| crystal | space group | system | theory | remark | E_f [eV] |
|---|---|---|---|---|---|
| trigonal ordered MoVS₂.₅Te₁.₅ | P3m1, no. 156 | neutral molybdenum-site vacancy (next to 6 S), 36-atom cell, chemical potentials of the pure elements | MACE-MPA-0 (machine-learned potential) | doubtful: it includes the strain energy of another functional's geometry | 4.74 |
| orthorhombic CoAl₂TeO₈ | Cmmm, no. 65 | neutral oxygen-site vacancy (next to 2 Al and 1 Te), 24-atom cell, chemical potentials of the pure elements | PBEsol | doubtful | 3.06 |
| tetragonal SrPt₂GaGe | P4/nmm, no. 129 | neutral platinum-site vacancy (4-fold site), 30-atom cell, chemical potentials of the pure elements | PBEsol | - | 1.23 |
| LaTl5S4 | P-1 | neutral O interstitial, 30-atom cell, from the pure elements | r2SCAN | - | -0.35 |
| Pb5Se3Te2 | Immm | neutral Pb vacancy (site 1 of 3), 30-atom cell, from the pure elements | PBEsol | - | 2.00 |
| In7N2PAs4 | Imm2 | neutral P-on-In antisite (site 1 of 7), 28-atom cell, from the pure elements | HSE06 | doubtful: it includes the strain energy of another functional's geometry | 0.53 |
| hexagonal KCuS | P6₃/mmc, no. 194 | neutral sulfur-site vacancy, 24-atom cell, chemical potentials of the pure elements | r2SCAN | - | 3.73 |
| rhombohedral ordered W₀.₅Mo₀.₅Se₂ | R3m, no. 160 | neutral molybdenum-on-selenium antisite defect (site 4 of 4), 24-atom cell, chemical potentials of the pure elements | rVV10 | - | 4.71 |
| hexagonal Ti₂TaZn₆ | P6/mmm, no. 191 | neutral tantalum-on-zinc antisite defect, 27-atom cell, chemical potentials of the pure elements | HSE06 | doubtful: it includes the strain energy of another functional's geometry | 1.55 |
| tetragonal ScRhGa₅ | P4/mmm, no. 123 | neutral gallium-site vacancy (12-fold site), 28-atom cell, chemical potentials of the pure elements | LDA | doubtful: it includes the strain energy of another functional's geometry | 1.37 |
| AgCu4In | F-43m | neutral In-on-Cu antisite, 24-atom cell, from the pure elements | r2SCAN+D3(BJ) | doubtful | 0.29 |
| tetragonal TaRu₂Rh | P4/mmm, no. 123 | neutral tantalum-on-rhodium antisite defect, 32-atom cell, chemical potentials of the pure elements | PET-OMat-S (machine-learned potential) | - | 0.78 |
| orthorhombic La₂Ni₂Ga | Cmmm, no. 65 | neutral nickel-on-gallium antisite defect, 30-atom cell, chemical potentials of the pure elements | HSE06 | doubtful: it includes the strain energy of another functional's geometry | 1.24 |
| orthorhombic Zr₂PtPd₅ | Pbam, no. 55 | neutral zirconium-site vacancy, 32-atom cell, chemical potentials of the pure elements | PET-OMAD-S (machine-learned potential) | - | 3.75 |
| Zr12In3Ga | P4/mmm | neutral Zr-on-In antisite (site 1 of 2), 32-atom cell, from the pure elements | HSE06 | doubtful: it includes the strain energy of another functional's geometry | 1.71 |
| tetragonal Mg₂YSnN | P4/mmm, no. 123 | neutral interstitial magnesium, 30-atom cell, chemical potentials of the pure elements | r2SCAN+SOC | doubtful: it includes the strain energy of another functional's geometry | 3.48 |
| triclinic Nb₄Ru₅Ir | P1̄, no. 2 | neutral niobium-site vacancy (9-fold site), 30-atom cell, chemical potentials of the pure elements | HSE06 | doubtful: it includes the strain energy of another functional's geometry | 3.90 |
| tetragonal La₂Rh₄AlGe₃ | P4̄m2, no. 115 | neutral germanium-site vacancy (4-fold site), 30-atom cell, chemical potentials of the pure elements | PET-OMAD-S (machine-learned potential) | - | 1.69 |
| triclinic Cd₆ZnSe₃Te₄ | P1, no. 1 | neutral cadmium-site vacancy (site 3 of 6), 28-atom cell, chemical potentials of the pure elements | r2SCAN | - | 3.40 |
| rhombohedral ordered W₀.₈₇₅Mo₀.₁₂₅ | R3̄m, no. 166 | neutral interstitial nitrogen atom, supercell of 32 atoms, under tungsten-rich conditions | MS0 | doubtful: it includes the strain energy of another functional's geometry | 1.62 |
| monoclinic ordered W₀.₅Mo₀.₅S₁.₅Se₀.₅ | Cm, no. 8 | neutral interstitial molybdenum, 36-atom cell, chemical potentials of the pure elements | HSE06+D3(BJ) | doubtful: it includes the strain energy of another functional's geometry | 3.60 |
| monoclinic Rh₆PtGa | C2/m, no. 12 | neutral platinum-on-rhodium antisite defect (next to 3 Ga, 1 Pt and 8 Rh), 32-atom cell, chemical potentials of the pure elements | PBEsol | - | -0.03 |
| LaCu4P3 | P4/mmm | neutral Cu vacancy, 32-atom cell, from the pure elements | PBEsol | - | 0.82 |
| tetragonal Ca₄Ag₃Bi₈ | P4̄m2, no. 115 | neutral silver-site vacancy (site 3 of 3), 30-atom cell, chemical potentials of the pure elements | BLYP | doubtful: it includes the strain energy of another functional's geometry | -0.43 |
| ScCu4Ga3O8 | P2/m | neutral O vacancy (site 2 of 4), 32-atom cell, from the pure elements | BLYP | doubtful: it includes the strain energy of another functional's geometry | 4.24 |
| YbCu4Cd | F-43m | neutral Cu-on-Cd antisite, 24-atom cell, from the pure elements | PBEsol | - | 0.61 |
| monoclinic ordered MoReS₂.₅Te₁.₅ | Pm, no. 6 | neutral rhenium-site vacancy (4-fold site), 48-atom cell, chemical potentials of the pure elements | HSE06 | doubtful: it includes the strain energy of another functional's geometry | 1.73 |
| tetragonal Mg₃ZrIr₄ | P4/mmm, no. 123 | neutral zirconium-on-magnesium antisite defect (site 1 of 3), 32-atom cell, chemical potentials of the pure elements | r2SCAN+SOC | doubtful: it includes the strain energy of another functional's geometry | -2.00 |
| Ti3WMo2B4 | Amm2 | neutral Mo vacancy, 30-atom cell, from the pure elements | r2SCAN+SOC | doubtful: it includes the strain energy of another functional's geometry | 4.67 |
| tetragonal CoPt₆Ni₅ | P4/mmm, no. 123 | neutral nickel-site vacancy (site 3 of 3), 48-atom cell, chemical potentials of the pure elements | optPBE-vdW | doubtful: it includes the strain energy of another functional's geometry | 1.13 |
| tetragonal ordered BeSe₀.₅Te₀.₅ | P4̄m2, no. 115 | neutral interstitial beryllium, 32-atom cell, chemical potentials of the pure elements | PBEsol | - | 3.90 |
| tetragonal ordered Ba₀.₅Sr₀.₁₂₅Ca₀.₃₇₅ | P4/mmm, no. 123 | neutral barium-site vacancy, 32-atom cell, chemical potentials of the pure elements | r2SCAN | - | 1.22 |